VMoS2Se2 [P-6m2, hexagonal] was studied in PBE+D3(BJ), where its unit-cell parameter a equals 3.207 Å, its lattice parameter c equals 12.26 Å, its mass density equals 5.612 g/cc, its average distance from each atom to its closest neighbor equals 2.436 Å, its shortest Se nearest-neighbour distance equals 2.461 Å and its largest Se–ligand distance in the first coordination shell equals 2.461 Å.
Y2ScInN4 [I4/mmm, tetragonal] (+1% (110) biaxial strain) was studied in revPBE, where its computed band gap equals 0.36 eV.
MoSeTe [R3m] was studied in r²SCAN+rVV10 (remark: doubtful: it includes the strain energy of another functional's geometry), where its E_form equals -0.49 eV atom⁻¹.
Zn2GaIn3O8 [R-3m, rhombohedral] (-2.4% (0001) biaxial strain) was studied in PBEsol, where its volume equals 11.7 Å³ per atom.
Within PBE+D3(BJ), ordered Sn0.75Ge0.25Se2 [P2/m, monoclinic] is found to have a unit-cell parameter a of 8.830 Å, a b of 3.790 Å, a lattice parameter c of 8.900 Å, a mass density of 5.939 g/cc, an average distance from each atom to its closest neighbor of 2.668 Å and a cell angle beta (conventional cell) of 95.39 °.
Within r2SCAN, KScHf2O6 [Amm2, orthorhombic] (external pressure of 10 GPa) is found to have a computed band gap of 4.01 eV.
Within WC, VNbC2 [R-3m] is found to have a computed band gap of 0.00 eV.
A two-dimensional structure of HAlO2 (+2.4% in-plane uniaxial strain perpendicular to the shortest lattice vector) was studied in PBE (remark: doubtful: the differences between the cells may be largely numerical noise or rounding), where its directional harmonic mean hole mass ⟨1/m_h*⟩⁻¹ equals 0.756 m₀.
Within vdW-DF-cx, ordered Hf0.25Zr0.75O2 [Pmm2, orthorhombic] (+2% (001) biaxial strain) is found to have a CBM effective mass of 0.78 m₀.
Within EAM (force field), NiAgAl6 [P-6m2, hexagonal] is found to have a volume of 17.8 Å³ per atom.
Within LDA, Si2GeSn [Pmma] (+1.6% uniaxial strain along [100], other dimensions held) is found to have an average distance from each atom to its closest neighbor of 2.450 Å, a shortest Si nearest-neighbour distance of 2.397 Å and a largest Si–ligand distance in the first coordination shell of 2.426 Å.
MgSnTe2 [P4/mmm, tetragonal] was studied in HSE06, where its computed band gap equals 0.00 eV.
Within PBEsol, Ge2Sb2SeTe4 [Cm, monoclinic] (+0.8% (001) biaxial strain) is found to have a unit-cell parameter a of 13.25 Å, a b of 5.985 Å, a lattice parameter c of 9.347 Å, a mass density of 6.167 g/cc, an average distance from each atom to its closest neighbor of 2.796 Å and a shortest Sb nearest-neighbour distance of 2.913 Å.
Within optB88-vdW, cubic barium zirconate (+2.25% [001]/[110] shear strain) is found to have a CBM effective mass of 0.50 m₀.
Within PBEsol, La5LuO9 [R3, rhombohedral] (remark: doubtful) is found to have a CBM effective mass of 1.23 m₀.
LiCdSn [P6_3/mmc, hexagonal] was studied in PET-OMAD-S (machine-learned potential), where its compression modulus equals 52 GPa.
A two-dimensional structure of BiSb3Se2Te4 (+1% uniaxial strain along the shortest lattice vector) was studied in PBEsol, where its resulting in-plane strain in the transverse direction equals -0.240 %.
Ti5NiBSi2 [Amm2, orthorhombic] (+1% (001) biaxial strain) was studied in WC, where its N(E) within ~0.2 eV of E_F equals 0.949 states/eV per atom, its elastic strain energy equals 2.618 meV/atom and its average in-plane stress (σ_xx + σ_yy)/2 (tensile > 0) equals 2.979 GPa.
MgZnSSe [P3m1, trigonal] (+3% (0001) biaxial strain) was studied in PET-OMat-S (machine-learned potential), where its elastic strain energy equals 12.03 meV/atom and its average in-plane stress (σ_xx + σ_yy)/2 (tensile > 0) equals 2.618 GPa.
A two-dimensional structure of HfVS4 (-1.6% in-plane uniaxial strain perpendicular to the shortest lattice vector) was studied in PBEsol, where its resulting in-plane strain in the transverse direction equals 0.224 %.
Within PBE, rock-salt strontium telluride [Fm-3m, cubic] (-1.6% (001) biaxial strain) (remark: without LO-TO splitting) is found to have a highest optical phonon frequency at Γ of 125 cm^-1.
Within PBEsol, LiPtIn2 [Fm-3m] is found to have an E_form of -0.53 eV atom⁻¹.
Ti [P6/mmm] was studied in PET-OMat-S (machine-learned potential), where its minimum optical phonon frequency ω_min at the Γ point (imaginary modes negative) equals 97.99 cm^-1.
K2TaNbO6 [P4mm] (+1.5% uniaxial strain along [100]) was studied in WC (remark: doubtful), where its directional harmonic mean hole mass ⟨1/m_h*⟩⁻¹ equals 1.530 m₀.